- wz-GaN:Be,Zr with 4.17% Be and 4.17% Zr as percentages of all cation sites, stress-free, one quasi-random Ga44Be2Zr2N48 cell, uniform polarization reversal through the layered hexagonal structure: r2SCAN+rVV10 mean travel of the anions relative to the cations 1.264 Å, effective charge of an anion over its travel -2.97 e
- wz-GaN:Sr,Ge with 4.17% Sr and 4.17% Ge as percentages of all cation sites, stress-free, one quasi-random Ga44Sr2Ge2N48 cell, uniform polarization reversal through the layered hexagonal structure: r2SCAN+rVV10 mean travel of the anions relative to the cations 1.283 Å, effective charge of an anion over its travel -2.97 e